Simulation summary

unsupported 6-cation-layer (001) slab cleaved from ferroelectric o-ZrO2 (Pca21), bulk polarization along c, 1×2 supercell, OH⁻ on the positive termination and H⁺ on the negative one, each at a coverage of 2 per 53 Å² cell by HSE06 on r2SCAN+rVV10 geometries (remark: not checked against measurements; rough, as the bare film leaves this phase) => reaction energy relative to the bare film per pair of charges added to the surfaces, with uptake of H2O (negative if favorable) -0.635 eV
AlNi (space group Pm-3m), atomic N adsorbate on the (110)-oriented surface, unreconstructed vicinal (5 4 -1) surface, step along [1-11], 10.5 Å terraces, one N per 9.9 Å of step, N at mid-terrace bonded to 2 terrace Al and 2 terrace Ni by DFT-PBEsol (remark: converged only to about 0.04 eV) => work function change relative to the clean surface -0.09 eV
Sc- and W-codoped o-Hf0.5Zr0.5O2 (Pca2₁), Sc at 12.5% and W at 6.25% of the cation sublattice, zero stress, single Hf13Zr13Sc4W2O64 SQS, lowest-energy unconstrained switching path found, 32 f.u. reversed by DFT (LDA) (remark: not checked against measurements) => ferroelectric switching barrier 31.0 meV per formula unit
the reaction RhF6* → RhF5* + F* on Rh(111) precovered with 7.9 CO per nm², 1.01 nm² cell by harmonic transition-state theory on r2SCAN+rVV10//rev-vdW-DF2 (remark: the same calculation in rev-vdW-DF2 missed its lab check on clean surfaces' barriers; the energy of spin polarization is rev-vdW-DF2's; the slab's lower magnetic state isn't used; may be too fast, as any rise to the separated fragments isn't counted) => log10(k_1/s⁻¹), forward step, T = 200 °C 6.2, log10(k_1/s⁻¹), forward step, T = 300 °C 7.4, log10(k_1/s⁻¹), forward step, T = 400 °C 8.3
hydroxylated wurtzite ZnO(0001) with a bridging OH density of 5.6 × 10¹⁴ cm⁻², O atom (bonded to C; accepting an H bond from O) of intact adsorbed acetylacetone (enol), areal coverage of 0.92 per square nanometer by HSE06 ΔSCF on r2SCAN+rVV10 geometries (remark: the slab has an unscreened polarization field; the slab's own field lowers the top's lines by roughly 0.2 eV against the substrate's; at best metastable, as a reacted form is lower; a bond of the surface opens) => binding energy E_b of the oxygen 1s level with respect to the vacuum level of the surface without adsorbates (calibrated to one measured line) 534.56 eV, binding energy offset of the oxygen 1s photoemission peak from the substrate's own peak 1.44 eV
GaAlAs2 (P-4m2) doped with cadmium to 3.4×10²⁰ cm⁻³ (3.12% of the gallium sites), chemically ordered alloy, periodic neutral impurities, r2SCAN lattice of the undoped host, spin-orbit coupling neglected by LAK on r2SCAN geometries (remark: the same calculation in HSE06 missed its lab check) => doping-induced increase in optical bandgap 0.088 eV, hole optical effective mass 0.546 m_e, plasma energy E_p without background dielectric screening 0.929 eV
the reaction Si2H6* → 2 SiH3* on Ni/Si-terminated NiSi(111) precovered with 8.6 CO per nm², 1.16 nm² cell by RPBE//rev-vdW-DF2 (remark: the saddle has no imaginary mode on a rigid slab; the surface itself rearranges; the layer rearranges into a higher form than its reference, and a lower one may exist; DFT didn't follow the whole path) => E_TS relative to the gas-phase reactant 3.35 eV
Ti(0001) with a terrace I coverage of 3.4 nm⁻², etch step *TiI2 + *I → TiI3(g) (the Ti is an adatom, and takes I from the terrace), surface unit cell of 1.19 nm² by rev-vdW-DF2//r2SCAN+rVV10 (remark: not checked against measurements; its electronic state is in doubt; r2SCAN+rVV10's magnetism here may be an artefact) => E(adsorbed product, lowest form found) − E(reactant state) -0.04 eV